Boltzmann equation in PET-MAD, on a structure that the potential relaxed and DFT didn't run on Ba2Ge (Pnma), temperature: 300 finished: off-diagonal fraction κOD/κL at 300 K (phonon Boltzmann transport, MLFF) = 18 %, MLIP-BTE ratio of four-phonon to total scattering for heat-conducting modes at T = 300 K = 15 %, thermal-conductivity-weighted median phonon mean free path at 300 K from the BTE with a machine-learning interatomic potential = 14.0 nm
r²SCAN+rVV10 run on CsTlO (C2/m) finished: calculated min. direct gap = 2.09 eV